| Crystal | Space group | System | Theory | Theoretical energy band gap [eV] |
|---|---|---|---|---|
| RhGeTe | Pbca | (100) surface, 9.5 Å film | HISS | 0.60 |